surface-bound AlH$_2$F on aluminum-terminated Ni$_2$Al$_3$(10-11) was studied in rev-vdW-DF2, where its zero-point energy change on adsorption equals 0.04 eV, its net Bader charge on the adsorbate equals -1.27 e, its work function change on adsorption (one adsorbate per 1.21 nm²) equals 0.38 eV and its highest harmonic wavenumber of the adsorbate equals 1854 cm-1.